r²SCAN+SOC run on La2Pt4AlGe3 [P-4m2, tetragonal], neutral missing platinum atom (site 2 of 3), 30-atom cell, from the pure elements (remark: doubtful: it includes the strain energy of another functional's geometry) finished: defect formation energy = 1.31 eV
r²SCAN+rVV10 run on Mo4S7Te [P3m1, trigonal], neutral missing sulfur atom (site 4 of 7), 36-atom cell, from the pure elements finished: defect formation energy = 3.43 eV